We ran r²SCAN on the (110) Cr₄NiCuSe₈ surface (space group F-43m, No. 216) (terminated by a half layer of Cr₂Se₄ over CuNiCr₂Se₄) and found that its E_surf is 0.84 J/m².
We ran r²SCAN on the (101) Pd₅Ni₂ surface (space group I4/mmm, No. 139) (terminated by a half layer of Pd over Pd and Ni) and found that its E_surf is 1.83 J/m².